initially bare (110)-oriented rutile TiO2 after a surface uptake of 3.5 × 10¹⁴ HF/cm², surface unit cell of 1.15 nm² by r2SCAN+rVV10 (remark: a rebuilt layer, which a real surface needn't reach; from a provisional projection; sensitive to the slab's thickness) → ⟨ICOHP⟩ of H–O bonds, added H bound to 1 O -9.18 eV, ⟨ICOBI⟩(H–O), added H, CN_O = 1 0.75
supported Co_6 cluster on bare m-HfO2(-111), putative global minimum, unreacted with the surface by rev-vdW-DF2 (remark: the same calculation in r2SCAN+rVV10 missed its lab check; rests on an intact structure that is metastable against reacting with the surface; a cluster changed between flat and heaped in this method; the flat form isn't level) → per-atom dissociation energy of the supported cluster into isolated adatoms 1.67 eV, ΔE for detaching one adatom to infinite separation on the surface 2.29 eV
amorphous SiO2 with 4.1 Si-CH3 per nm², I atom (bonded to Si of the surface) of reacted HfI4 (split into HfI3 (on O) and I (on Si)), coverage 0.69 per nm² by HSE06 ΔSCF on r2SCAN+rVV10 geometries (remark: its lab check passed, but had no case like this; one small patch, and a learned potential made the glass; other products may be lower) → I 3d5/2 XPS binding energy referred to the vacuum level of the surface before adsorption and calibrated to a single measured peak 624.98 eV
pristine Ru(0001), F atom (in F3S; bonded to S; F-S 1.63 Å; one of 2 alike) of reacted SF4 (split into F3S (on Ru) and F (on Ru)), adsorbate coverage of 0.99 per nm² by PBEsol ΔSCF on r2SCAN+rVV10 geometries (remark: its lab check passed, but had no case like this; other products may be lower) → fluorine 1s electron binding energy below the Fermi level after calibration against a single experimental peak 684.73 eV
prereaction complex for the ligand exchange Al(CH3)2Cl(g) + BH3(g) → AlH(CH3)Cl(g) + BH2CH3(g), total electron spin 0 by PBE0-D3(BJ)//ωB97X-D3(BJ) (remark: not checked against measurements) → enthalpy relative to the separated reactants at 298 K -96.2 kJ mol⁻¹
rutile tin dioxide in P4_2/mnm, pair made of a tin vacancy defect and a fluorine dopant on an oxygen site, charge state -2, total spin 1/2, approximate point group C1 by PBEsol on HSE06 geometries → total spin-up minus spin-down population of the F atoms 0.00 electrons, total spin-up minus spin-down population of the O atoms 1.02 electrons, total spin-up minus spin-down population of the Sn atoms -0.02 electrons
GaAs in F-43m, Be on Ga's site at the antiphase boundary on (110), after sliding sideways from the ideal structure, charge -1 by PBEsol on rescaled r2SCAN geometries (VASP) (remark: not checked against measurements) → segregation energy at the site closest to the fault plane (negative = bound) 0.236 eV, E_seg at the most stable site near the fault, negative for binding -0.007 eV
electron-impact dissociative attachment of GaFI2 gas forming GaFI and I⁻ by CCSD(T)//ωB97X-D3(BJ) (remark: not checked against measurements) → thermodynamic energy threshold E_thr at 0 K -0.10 eV
gaseous Sn(OMe)3, name: trimethoxotin by B2GP-PLYP-D3(BJ)//ωB97X-D3(BJ) (remark: not checked against measurements) → IP_vert 8.30 eV, adiabatic ionization energy (AIE) 7.53 eV, E(neutral) − E(anion) with both at the neutral equilibrium geometry 2.28 eV, adiabatic electron affinity EA_ad 3.08 eV, vertical detachment energy (VDE) of the anion 3.72 eV
gas-phase dissociative electron attachment e⁻ + GaMe2Et → GaMe2 + C2H5⁻ by CCSD(T)//ωB97X-D3(BJ) (remark: not checked against measurements) → thermodynamic energy threshold E_thr at 0 K 3.30 eV
amorphous In-Ga oxide (In:Ga = 3:1), O atom (neighbours In at 2.07 Å (which has 6 O), In at 2.15 Å (6 O), In at 2.26 Å (6 O)), defect-free, quenched sample 2, 1 eV broadening, energy scale calibrated to ZnO's measured peak by r2SCAN with a full core hole (remark: not checked against measurements; a learned potential made the glass) → O K-edge XAS peak cross-section (1st of 3 peaks) 0.98 Mb, maximum cross-section σ_max of O K-edge absorption peak 2 of 3 0.87 Mb, O K-edge absorption cross section at the 3rd of 3 peaks 0.41 Mb
interstitial N solute at the asymmetric 52.2° Σ75 (3 -4 0)/(2 -11 10) boundary in fcc Cu, site ranked 12 of 90 by stability with a machine-learned interatomic potential (1 = most stable), 1.04 solute atoms/nm² by RPBE (remark: not checked against measurements) → segregation energy relative to the most stable bulk Cu site (negative = bound) -0.49 eV
the reaction PO* → O* + P* on Mo(321) by RPBE//rev-vdW-DF2 (remark: not checked against measurements) → reaction energy at infinite separation of the adsorbed species -1.42 eV
bare (001) surface of C54-TiSi2, F atom (bonded to Ti of the surface; one of 2 alike) of reacted NF3 (split into N (on Si and Ti), F (on Si) and 2 × F (on Ti)), adsorbate coverage of 0.64 per nm² by PBEsol ΔSCF on r2SCAN+rVV10 geometries (remark: not checked against measurements; the thin slab distorts; the surface is metastable, as it has a lower form; other products may be lower) → F 1s binding energy shift relative to F bonded to N in gas-phase NF3 (work function of the adsorbate-free surface added) -7.18 eV
silicon carbodiimide nitride (Si2CN4) in Aea2, aluminum dopant on a silicon site by r2SCAN with HSE06 band edges + a polaron self-interaction correction (remark: this method missed its lab check on levels) → ZPL position for electron capture by a center of charge 0 4.42 eV, lattice relaxation energy for electron capture by the 0 charge state 0.68 eV, mean phonon energy of the q → q − 1 electron-capture transition with q = 0 92 meV, lower bound to the Huang-Rhys S factor for electron capture at a centre in charge state 0 7.4, classical CC-diagram barrier to nonradiative electron trapping by a defect of charge 0 5.13 eV, PL FWHM (300 K, electron capture, initial charge 0) 0.61 eV
am-In2O3, In atom (bonded to 5 O; 3.18 Å from the defect) at interstitial H (charge +1; as a hydroxyl; nearest metals In at 2.6 Å, In at 2.8 Å, In at 2.9 Å, In at 3.2 Å and In at 3.3 Å) by DFT-r2SCAN (remark: not checked against measurements; a learned potential made the glass; without the cell's charged background, about 0.2 eV higher per unit of positive charge; with the core hole its sign may differ) → In 1s XPS binding energy shift (initial-state approximation) referenced to the mean of all In sites in the defect-free film -0.04 eV, initial-state In 1s core-level binding energy shift relative to the same atom in the defect-free structure 0.03 eV
non-crystalline In-Zn oxide of metal composition In:Zn = 1:3, O atom (neighbours Zn at 1.93 Å (which has 3 O), Zn at 2.00 Å (4 O), In at 2.09 Å (5 O), In at 2.13 Å (6 O); 2.77 Å from the defect) at an O vacancy holding one H (charge +1; as H on metal; the missing O was bonded to 2 In and 2 Zn; nearest metals Zn at 1.8 Å, Zn at 2.3 Å, In at 2.5 Å, In at 2.6 Å and Zn at 2.8 Å) by DFT-r2SCAN (remark: such values missed their lab check; a learned potential made the glass) → C_Q(¹⁷O) 4.02 MHz, quadrupolar asymmetry parameter ηQ 0.34
an O vacancy in amorphous Ga2O3, 180-atom sample no. 3 by DFT-r2SCAN (remark: a learned potential made the glass; not checked against measurements; the RPA puts such levels lower in energy) → trap depth below EC of the (+2/0) level, with the energetically preferred site taken for each charge 0.10 eV
otherwise H-covered Si(110), band of the Si-H stretch of SiH bonded to three Si (one mode per cell) at the reacting site after the step Si2H6(g) → Si2H5* + H* (at two bonded surface atoms (bare Si and bare Si)), 1.3 nm² cell by DFT-PBEsol (remark: the product may have lower forms) → harmonic vibrational frequency 2078 1/cm
8-formula-unit cell of α-PbO2-phase TiO2 containing 1 Gd and 1 Ta in place of Ti atoms, most stable of the configurations tested, unstressed, P1 space group by HSE06 on r2SCAN+rVV10 geometries (remark: not checked against measurements; the α-PbO2-type cell is partly reconstructed; the α-PbO2-type cell's phonons weren't tested; 4f levels left out) → calculated energy gap 4.3 eV
single Al atom on freestanding pristine monolayer MoTe2 in the 1H phase, as adsorbed, periodic sheet model with 63 atoms by r2SCAN+rVV10 → E_HOMO − E_vac (atom side) -4.20 eV, LUMO energy referenced to vacuum at the atom-bearing face -3.81 eV
anatase-structured TiO2–ZrO2 ordered as a (100) superlattice, 1 and 1 cation planes in turn, stress-free, space group P21/m, the ideal anatase cell's axes, single domain at 0 K and fixed strain by DFT (LDA) (remark: the same calculation in r2SCAN+rVV10 missed its lab check) → average total (electronic + ionic) dielectric constant 27.4, static permittivity ε⊥ perpendicular to the layers 24.9, static εr (E ∥ a) 25.4, static permittivity εb 38.5, static dielectric constant along c 18.2
hydroxylated monoclinic ZrO2 (-111) surface with a bridging OH density of 4.5 nm⁻², reaction O-H* + HfCp(NMe2)3 → O-Hf(C5H5)(NMe2)2* + HNMe2 (HfCp(NMe2)3 = (cyclopentadienyl)tris(dimethylamido)hafnium), lateral cell area 1.33 nm², under 10 Pa of gas by transition-state theory on HSE06-D3(BJ)//r2SCAN+rVV10 (remark: r2SCAN+rVV10 missed its lab check on sticking probabilities; a lower, reacted state exists) → log10(k_−1/s⁻¹) for the reverse step at 250 °C -13.9, log10 of the fraction of impinging molecules that react at 250 °C 0.0
amorphous GeS2, reaction S-S + HF → S-F + H-S of one molecule with one S-S bond, at one 2.05 Å bond picked as typical, with the attacked S bonded to 1 S and 1 Ge, and the leaving S to 2 S at an angle of 107° to the bond by transition-state theory on r2SCAN+rVV10 (remark: not checked against measurements; a learned potential made the glass; other bonds change too; the highest of 2 saddles; a higher saddle may lie on the way; no tunnelling or back reaction) → log10 of the pre-exponential factor in s⁻¹ at 25 °C, including the zero-point contribution 14.0, base-10 logarithm of the unimolecular rate constant in s⁻¹ for reaction of the pre-reactive complex at 400 °C -6.6, log10(r/s⁻¹) for the per-bond rate r at 400 °C and an equilibrium gas pressure of 1 bar -10.5, log10 of the pre-exponential factor in s⁻¹ at 400 °C, including the zero-point contribution 13.1, base-10 logarithm of the unimolecular rate constant in s⁻¹ for reaction of the pre-reactive complex at 900 °C 1.5, log10(r/s⁻¹) for the per-bond rate r at 900 °C and an equilibrium gas pressure of 1 bar -3.2